First-principles data

Ir5MoTi6 [No. 65] was studied in DFT (r2SCAN), where its nearest neighbours (Ti–Ir) equals 2.66 Å and its nearest neighbours (Ti–Mo) equals 2.66 Å.
Within DFT (r2SCAN), PtNaPS4 [No. 140] is found to have a nearest neighbours (P–S) of 2.06 Å, a nearest neighbours (Pt–S) of 2.33 Å and a nearest neighbours (Na–S) of 3.11 Å.
Ga6Fe6Er [No. 71] was studied in DFT (r2SCAN), where its nearest neighbours (Fe–Fe) equals 2.49 Å, its nearest neighbours (Fe–Ga) equals 2.53 Å and its nearest neighbours (Er–Ga) equals 2.84 Å.
PbTlKSe2 [No. 12] was studied in r²SCAN+rVV10, where its nearest neighbours (Pb–Se) equals 2.79 Å, its nearest neighbours (Tl–Se) equals 2.88 Å and its nearest neighbours (K–Se) equals 3.28 Å.
Within DFT (r2SCAN), MgHfGa6 [P4/mmm] is found to have a nearest neighbours (Mg–Ga) of 2.86 Å, a nearest neighbours (Ga–Ga) of 2.87 Å and a nearest neighbours (Hf–Ga) of 2.89 Å.
HfLa2CaP4 [No. 10] was studied in DFT (r2SCAN), where its nearest neighbours (Hf–P) equals 2.70 Å, its nearest neighbours (Ca–P) equals 2.86 Å and its nearest neighbours (La–P) equals 2.92 Å.
potassium hexafluoroantimonate(V) [No. 132] was studied in DFT (r2SCAN), where its nearest neighbours (Sb–F) equals 1.89 Å and its nearest neighbours (K–F) equals 2.60 Å.
NpY3Tl4Se8 [No. 166] was studied in r²SCAN+rVV10, where its nearest neighbours (Y–Se) equals 2.87 Å, its nearest neighbours (Np–Se) equals 2.92 Å and its nearest neighbours (Tl–Se) equals 3.26 Å.
Within DFT (r2SCAN), Pd3ScBa2As4 [No. 115] is found to have a nearest neighbours (Pd–As) of 2.54 Å, a nearest neighbours (Sc–As) of 2.70 Å and a nearest neighbours (Ba–As) of 3.40 Å.
Sr2PdGe [Amm2] was studied in DFT (r2SCAN), where its nearest neighbours (Pd–Ge) equals 2.51 Å, its nearest neighbours (Sr–Ge) equals 3.14 Å and its nearest neighbours (Sr–Pd) equals 3.15 Å.
Within DFT (r2SCAN), WSr2NaO6 [No. 14] is found to have a nearest neighbours (W–O) of 1.91 Å, a nearest neighbours (Na–O) of 2.30 Å and a nearest neighbours (Sr–O) of 2.49 Å.
Within DFT (r2SCAN), Ni2Y6Ge [No. 71] is found to have a nearest neighbours (Ni–Ni) of 2.37 Å, a nearest neighbours (Y–Ni) of 2.72 Å and a nearest neighbours (Y–Ge) of 2.98 Å.